DFT results

MgZnSe2 (space group P3m1), (11-20) surface, 6.2 Å film | DFT-r2SCAN | ionization potential 6.21 eV
Al3PAs2(11-20) surface (space group #156), 4.0 Å film | DFT-HSE06 | ionization potential 6.25 eV
stishovite (SiO2) (space group P42/mnm), (100) surface, 6.3 Å film | RPBE | ionization potential 8.61 eV [experiment: SiO2 (amorphous): ionisation energy = 9.4 eV]
chalcopyrite cadmium tin arsenide(110) surface (space group #122), 4.3 Å film | DFT-r2SCAN | ionization potential 5.49 eV
GeSi3(110) surface (space group #51), 6.9 Å film, hydrogen-capped | DFT-r2SCAN | ionization potential 5.58 eV
wurtzite InN (space group P63mc), (11-20) surface, 3.6 Å film | DFT-PBE | ionization potential 5.43 eV
pentalithium aluminate(010) surface (space group #59), 9.6 Å film | TPSS | ionization potential 4.77 eV
In2GaP3(010) surface (space group #44), 12.1 Å film | HSE06@PBE | ionization potential 5.49 eV
Cs2NaInCl6 (space group Fm-3m), (110) surface, 7.4 Å film | PBEsol+D3 | ionization potential 6.71 eV
InGaS3(11-20) surface (space group #161), 9.5 Å film | DFT-PBEsol | ionization potential 6.46 eV
Cd3SeS2(100) surface (space group #44), 8.4 Å film | r2SCAN+D3(BJ) | ionization potential 6.17 eV
InB2N3, neutral N-site vacancy (V_{N}) in a sheet, 24-atom cell | DFT-PBE (remark: doubtful) | ionization potential 4.00 eV